Calculated properties

## In-Zn-O in the amorphous phase (In:Zn at. ratio 1:5), O atom (bonded to 4 Zn; 3.38 Å from the defect) at interstitial H (charge -1; as a hydroxyl; nearest metals Zn at 2.2 Å, Zn at 2.3 Å, Zn at 2.4 Å, Zn at 2.4 Å and Zn at 2.5 Å)
DFT (r2SCAN) results
remark: not checked against measurements; a learned potential made the glass; metals trap two of the electrons, and in HSE06 such forms are almost never as stable as charge +1; includes a lasting rearrangement of the glass; without the cell's charged background, about 0.2 eV higher per unit of positive charge; with the core hole its sign may differ
initial-state ΔBE(O 1s) vs. the O mean in the defect-free film: -0.29 eV
O 1s binding energy shift in the initial-state approximation, relative to the same atom without the defect: -0.45 eV

## In-Zn-O in the amorphous phase (In:Zn at. ratio 2:1), O atom (bonded to 3 In; 3.12 Å from the defect) at two interstitial H from a split H2 (charge 0; as one H on metal and a hydroxyl; the metals nearest to either H are Zn at 1.6 Å, Zn at 2.4 Å, In at 2.5 Å, Zn at 2.6 Å and In at 2.7 Å)
DFT (r2SCAN) results
remark: not checked against measurements; a learned potential made the glass; with the core hole its sign may differ
initial-state ΔBE(O 1s) vs. the O mean in the defect-free film: -0.13 eV
O 1s binding energy shift in the initial-state approximation, relative to the same atom without the defect: -0.09 eV

## In-Ga-O in the amorphous phase (In:Ga at. ratio 1:2), O atom (bonded to 1 In and 3 Ga; 2.41 Å from the defect) at interstitial H (charge -1; as H on metal; nearest metals Ga at 1.7 Å, In at 1.9 Å, Ga at 3.1 Å, Ga at 3.2 Å and In at 3.2 Å)
DFT (r2SCAN) results
remark: not checked against measurements; a learned potential made the glass; usually not the lowest form at this charge; includes a lasting rearrangement of the glass; without the cell's charged background, about 0.2 eV higher per unit of positive charge; with the core hole its sign may differ
initial-state ΔBE(O 1s) vs. the O mean in the defect-free film: 0.07 eV
O 1s binding energy shift in the initial-state approximation, relative to the same atom without the defect: 0.01 eV

## amorphous In-Ga-Zn-O (In:Ga:Zn = 2:1:1), O atom (bonded to 1 In, 1 Ga and 1 Zn; 3.18 Å from the defect) at an O vacancy holding one H (charge -1; as H on metal; the missing O was bonded to 1 Ga and 2 Zn; nearest metals Zn at 1.6 Å, Ga at 1.6 Å, Zn at 2.6 Å, Zn at 2.7 Å and Zn at 3.4 Å)
DFT (r2SCAN) results
remark: not checked against measurements; a learned potential made the glass; it may ionize in a larger cell; metals trap two of the electrons, and in HSE06 such forms are almost never as stable as charge +1; without the cell's charged background, about 0.2 eV higher per unit of positive charge; with the core hole its sign may differ
initial-state ΔBE(O 1s) vs. the O mean in the defect-free film: -0.23 eV
O 1s binding energy shift in the initial-state approximation, relative to the same atom without the defect: -0.08 eV